Computed values

RPBE on r2SCAN geometries predicts that Bi substituted at the Ru position in non-crystalline Ru₅₀Ti₅₀ (sample mean, one value per site) (remark: the same calculation in r2SCAN missed its lab check; a learned potential made the glass; some hops end in hardly any well; only 2 sites gave a value; sites were chosen for an easy hop of the host's atom) has a vacancy-mechanism activation energy referenced to Ru self-diffusion, ΔE_m − E_b with E_b positive for attraction of -0.98 eV.
RPBE on r2SCAN geometries gives Hf substituted at the Ru position in non-crystalline Ru₈₀P₂₀ (sample mean, one value per site) (remark: the same calculation in r2SCAN missed its lab check; a learned potential made the glass; other atoms move most in some hops; some hops end in hardly any well; sites were chosen for an easy hop of the host's atom) a vacancy-mechanism activation energy referenced to Ru self-diffusion, ΔE_m − E_b with E_b positive for attraction of -0.84 eV.
RPBE on r2SCAN geometries predicts that Ga on Ru's site in amorphous Ru50Ti50 (mean over sites) (remark: the same calculation in r2SCAN missed its lab check; a learned potential made the glass; sites were chosen for an easy hop of the host's atom) has a vacancy-mechanism activation energy referenced to Ru self-diffusion, ΔE_m − E_b with E_b positive for attraction of -0.18 eV.
PBEsol on r2SCAN geometries predicts that P substituted at the Ru position in non-crystalline Ru₇₂B₂₈ (sample mean, one value per site) (remark: the same calculation in r2SCAN missed its lab check; a learned potential made the glass; some hops differ from the host atom's; some hops end in hardly any well; only 2 sites gave a value; sites were chosen for an easy hop of the host's atom) has a vacancy-mechanism activation energy referenced to Ru self-diffusion, ΔE_m − E_b with E_b positive for attraction of 0.19 eV.